Calculated properties

| Formula | Space group | System | Theory | Remark | Result | lab value |
|---|---|---|---|---|---|---|
| Ni2In2Ga | No. 164 | - | DFT (r2SCAN) | - | shear modulus 60 GPa; Young's modulus 154 GPa | - |
| sulvanite copper niobium selenide | No. 215 | hydrogen interstitial | r2SCAN+rVV10, against HSE06's band edges | - | defect's donor level, below the conduction-band bottom 1.17 eV; defect's acceptor level, above the valence-band top 1.36 eV; defect's deepest level, from the nearer band edge 0.99 eV | - |
| Sb2Te5O16F8 | No. 2 | - | r2SCAN+rVV10 | - | volume 11.9 Å³/atom | - |
| ThCr2Si2-type BaRu2As2 | - | - | DFT (PBE) | - | density 7.49 g/cm³; energy above competing phases -139 meV/atom; cohesive energy 4.96 eV/atom; states at Fermi level 0.35 per eV per atom | - |
| ThSiTe | No. 129 | - | DFT (r2SCAN) | - | density 7.92 g/cm³; energy above competing phases 64 meV/atom; cohesive energy 5.27 eV/atom; states at Fermi level 0.19 per eV per atom | density = 7.97 g/cm³ (tetragonal, powder, directly measured) |
| tetragonal tungsten disilicide | - | (101) slab | DFT (r2SCAN) | - | work function 5.12 eV | WSi2 (I4/mmm): work function = 4.62 eV |
| zirconium monotelluride (ZrTe) | No. 129 | - | DFT (PBE) | - | magnetic moment 0.00 μB/atom | - |
| HfZr2 | No. 191 | (10-11) slab | DFT (r2SCAN) | - | surface energy 1.94 J/m2 | - |
| ThAsSe | No. 129 | - | r2SCAN+rVV10 | - | magnetic moment 0.00 μB/atom | - |
| PbYCuS3 | No. 62 | - | r2SCAN+rVV10 | - | magnetic moment 0.00 μB/atom | - |
| C11H9O10 | No. 146 | - | DD-r2SCANH | - | computed band gap 8.27 eV | - |
| LaMgPd2 | Fm-3m | (331) surface | DFT (r2SCAN) | - | surface energy 0.86 J/m2 | - |
| Si-face 3C-SiC(111) terminated with 2/3 H and 1/3 OH under +2% strain | - | - | Our DFT code (LDA) | counted from the hydrogen-terminated face | added surface stress 0.156 N/m | - |
| GaSb, doped with 10^19.95 cm⁻³ Zn, grown at 700 °C with anion share 0.75 and 10^−3 bar of hydrogen, annealed at 500 °C | - | - | VASP (PBEsol with hybrid band edges) | - | log10 of the holes per cm³ 19.95; acceptor level 0.0107 eV; log10 of the solubility per cm³ 20.42; supersaturation -0.276 eV | - |
| K2CdF4 | No. 55 | - | DFT (r2SCAN) | - | formation energy -2.77 eV/atom | - |
| Si–Si dimer with H2N– on the left atom and –NH2 on the right under −1% applied strain | - | - | VASP (PBE, initial state) | - | N 1s shift 0.17 eV; Si 2p shift of the left atom 0.33 eV; Si 2p shift of the right atom 0.41 eV | - |